Q: What does BLYP give for orthorhombic Sn2CN4 (Aea2, No. 41) ([001] axis strained uniaxially by +2.4%)?
A: The atomic volume is 20.4 Å3/atom.

Task: estimate the r2SCAN result for tetragonal ZrAu4 (I4/m, No. 87) (lattice parameters set to TiAu4 values).
Answer: mean density of states in a window of roughly ±0.2 eV centred on EF 0.351 states/eV per atom

Q: What does PBEsol give for orthorhombic WV3C4 (Amm2, No. 38) (lattice parameters set to WSi3C4 values)?
A: The lowest ω_opt(Γ) (< 0 if imaginary) is 90.46 1/cm.

Q: What does PET-OMat-S (machine-learned potential) give for orthorhombic Ir2CdGa (Cmmm, No. 65)?
A: The maximum zone-centre vibrational frequency of the computational cell is 224.8 1/cm.

Task: estimate the EV93 result for CsKBi2O5 (P1).
Answer: effective mass of electrons 1.33 m_e

Q: What does HSE06 give for trigonal La2STeH2 (P-3m1, No. 164)?
A: The atomic volume is 20.2 Å3/atom.

Task: estimate the PBEsol+DMFT result for orthorhombic MoW3N4 (Amm2, No. 38).
Answer: calculated band gap 0.00 eV

Task: estimate the HSEsol result for hexagonal Mg3Sc3Zn2Al (P-62m, No. 189).
Answer: calculated band gap 0.00 eV

Q: What does PBEsol give for LuSbO4 (C2/m)?
A: The Debye temperature (elastic) is 344.4 K.

Task: estimate the HSE06+D3 result for monoclinic CaOBr (C2/m, No. 12).
Answer: calculated minimum direct energy gap 5.077 eV

Q: What does PBEsol give for orthorhombic V2CuGa (Pmmm, No. 47)?
A: The atomic volume is 12.8 Å3/atom.

Q: What does HISS give for orthorhombic MnPSe (Pmn2_1, No. 31)?
A: The atomic volume is 14.2 Å3/atom.